Crystal	Space group	System	Theory	Remark	Nearest-neighbor Ir-As distance (charge state 0) [Å]	Ir dopant offset from the lattice site at q = 0 [Å]
Al8SbAs7	F-43m	Ir on Al's site, an ordered alloy, on the 16e site with 3 As + 1 Sb neighbours at a mean 2.49 Å	DFT (r2SCAN)	this charge state isn't settled	2.40	0.21